Within PBEsol, a substitutional Bi impurity at the Se site in francium lithium mercury selenide FrLiHgSe$_{2}$ in I$\bar{4}$m2 (1 out of 10) is found to have a substitution energy of 2.11 eV. Mo substituting for Zr in ZrB2 in P-3m1 (1 in 18) was studied in HSE06 (remark: doubtful: it includes the strain energy of another functional's geometry), where its substitution energy equals 2.73 eV. B substituting for Cu in 2H-CuAlO2 in P63/mmc (1 in 8) was studied in PBEsol, where its substitution energy equals 2.12 eV. An iron-on-cobalt substitution in WMoIr₃Co₃ in P6̄m2 (1 in 9) was studied in PBEsol, where its substitution energy equals 0.01 eV.